crystal, symmetry, method, density of states within about 0.2 eV of the Fermi energy [states/eV per atom]
MgCuInSn, P3m1, optB86b-vdW, 0.295